Formula & Space group & Functional & Heat of formation [eV atom⁻¹] \\
\hline
tetragonal MgNi$_2$GaH & P4/mmm & LDA & -0.41 \\
rhombohedral RbEuS$_2$ & R$\bar{3}$m & r²SCAN+rVV10 & -1.86 \\
NbTl3Po4 & I-43m & r²SCAN+rVV10 & -0.19 \\
rhombohedral ScGaAl$_2$O$_6$ & R3 & r2SCAN & -3.09 \\
monoclinic TlAg$_2$CuTe$_2$ & C2/m & r²SCAN+rVV10 & -0.14 \\
monoclinic diamminenickel(II) chloride & C2/m & HSE06+D3 & -0.74 \\
monoclinic CaRe$_2$O$_6$ & P2$_1$/c & r2SCAN & -2.10 \\
tetragonal CuBeAs & P4/nmm & r2SCAN & -0.04 \\